Simulation summary

formula & symmetry & system & method & result \\
\hline
CSi$_3$ & P3m1, #156 & biaxially strained by +2.4% in the (0001) plane, cell otherwise fixed & MACE-MPA-0 (machine-learned potential) & strain energy 7.463 meV per atom; average in-plane stress (tensile positive) 3.255 GPa \\
GeHf$_2$O$_6$ & C222, #21 & +0.5% isotropic strain within the (100) plane & GGA-PBEsol & strain energy 0.271 meV per atom; average in-plane stress (tensile positive) 0.405 GPa \\
TaBiBa$_2$O$_6$ & R-3, #148 & +1% axial strain in the [0001] direction & PET-OMat-S (machine-learned potential) & strain energy 0.571 meV per atom; uniaxial normal stress (compression negative) 1.144 GPa \\
rock-salt SrTe & Fm-3m & -1.2% uniaxial strain along [001] & SevenNet-0 (machine-learned potential) & strain energy 0.966 meV per atom; uniaxial normal stress (compression negative) -0.694 GPa \\